Calculated properties

We ran HSE on a neutral Rh vacancy in HfZr2Rh2NiAl3 (Cm) (27-atom cell) and found that its density of states within about 0.4 eV of the Fermi level is 0.453 states/eV per atom.
We ran r²SCAN+SOC on a neutral vacancy on the molybdenum sublattice (site 2 of 4) in Mo$_{4}$C$_{3}$ (No. 160) (supercell of 28 atoms, under molybdenum-rich conditions) (remark: doubtful: it includes the strain energy of another functional's geometry) and found that its formation energy is 2.02 eV.
We ran GGA-PBEsol on IrNi$_{7}$GeSi$_{7}$ (No. 6) and found that its density of states within about 0.4 eV of the Fermi level is 0.275 states/eV per atom.
When the (1 0 0) face of Cr$_{8}$N (No. 136) (4.1-Å-thick slab) is calculated with HSE, the density of states within about 0.2 eV of the Fermi level is 0.603 states/eV per atom.
When silver at the magnesium position in MgLaCuZn (No. 216) (1-in-8 replacement) is calculated with r²SCAN, the density of states within about 0.4 eV of the Fermi level is 0.532 states/eV per atom.
We ran DFT-LDA on the (0 0 1) face of CsC$_{2}$N$_{5}$ (No. 15) (9.0-Å-thick slab) and found that its electron affinity is 2.35 eV.
When Sc5Ag4In (P4/mmm) is calculated with GGA-PBEsol, the density of states within about 0.4 eV of the Fermi level is 0.973 states/eV per atom.
When RbCdInBr$_{6}$ (No. 149) is calculated with DFT-LDA (remark: doubtful: it relaxed to a cell whose proportions differ from the given one's by over 8%), the electron effective mass is 0.43 electron masses.